PET-MAD-S 1.6 (machine-learned potential) predicts that Cs2BrIF2 in I4mm has a highest zone-centre vibration of the computed cell of 270.3 cm⁻¹.
DFT (PBEsol) gives cubic TiRuFeGe in F4̄3m, #216 (ε_[001] = +1.5%, uniaxial) (remark: doubtful: the gap is so narrow that the bands may be crossed or inverted) a calculated smallest direct gap of 0.051 eV.
PET-MAD-S 1.6 (machine-learned potential) gives rhombohedral MgAgI₃ in R3̄, #148 a lowest optical phonon at the zone centre (negative if imaginary) of 25.05 cm⁻¹.
HSE06 hybrid DFT gives NbTi2AlB in P4/mmm (on the lattice of HfTi2AlB) a lowest optical phonon at the zone centre (negative if imaginary) of 151.8 cm⁻¹.
PET-OMAD-S (machine-learned potential) predicts that monoclinic ZrTaVSi₆ in P2, #3 has a formation energy of -0.56 eV/atom.
PET-OMAD-S (machine-learned potential) gives monoclinic SnPbGe₄S₂Te₄ in Cm, #8 ((001)-plane biaxial strain: -1.5%) a lowest optical phonon at the zone centre (negative if imaginary) of 43.65 cm⁻¹.
r2SCAN+SOC gives orthorhombic Ca₂BiSb₂ in Immm, #71 a volume of 30.6 Å³/atom.
r2SCAN+D4 predicts that monoclinic MgInAlSe₂S₂ in C2, #5 has a calculated band gap of 2.64 eV.
PET-MAD-S 1.6 (machine-learned potential) predicts that orthorhombic PtGeS in Pca2₁, #29 has a volume of 17.2 Å³/atom.
AM05 gives trigonal Al₂WO₆ in P3̄1m, #162 a mean electronic relative permittivity of 5.282, a long-wavelength refractive index (mean over directions) of 2.298 and a birefringence (extraordinary less ordinary index) of 0.204.
rSCAN predicts that cubic VZn₇ in Fm3̄m, #225 has a density of states within about 0.2 eV of the Fermi level of 0.310 states/eV per atom.
r2SCAN meta-GGA gives hexagonal MgCN₂ in P6₃/mmc, #194 a calculated smallest direct gap of 4.581 eV.
r2SCAN meta-GGA predicts that monoclinic Ba₃Zn₂P₄ in C2/m, #12 has a lattice constant a of 16.58 Å, a lattice constant b of 4.370 Å, a lattice constant c of 7.043 Å, a density of 4.744 g/cm³, a mean distance to the nearest neighbour of 2.674 Å and a β of the conventional cell of 113.9 °.
PET-MAD-S 1.6 (machine-learned potential) predicts that rhombohedral CaZnSbH in R3̄m, #166 (remark: without LO-TO splitting) has a highest zone-center phonon frequency of 1285 cm-1.
r2SCAN meta-GGA gives monoclinic Ga₄BNP₄ in Cm, #8 a volume of 16.4 Å³/atom.
DFT (PBEsol) gives hexagonal Hf₄SiC₂As in P6̄m2, #187 (at the lattice parameters of Ti₄SiC₂As) a phonon-limited resistivity at 300 K of 19.4 μΩ cm.